an NbOI2-type monolayer of NbOCl2, at +4% strain along the metal-oxygen chain axis with the other axis held, relaxed from a polar start by DFT (PBEsol) (remark: the same calculation in r2SCAN+rVV10 missed its lab check) → polar displacement of the metals along the metal-oxygen chain axis 0.234 Å
an NbOI2-type monolayer of NbOBr2, at +4% strain along the metal-oxygen chain axis with the other axis held, relaxed from a polar start by r²SCAN+rVV10 (remark: this method missed its lab check) → polar displacement of the metals along the metal-oxygen chain axis 0.235 Å
single-layer NbOI<sub>2</sub> with the NbOI<sub>2</sub> structure, at -2% biaxial strain, relaxed from a polar start by DFT (LDA) (remark: the same calculation in r2SCAN+rVV10 missed its lab check; it has no polar well) → polar displacement of the metals along the metal-oxygen chain axis 0.000 Å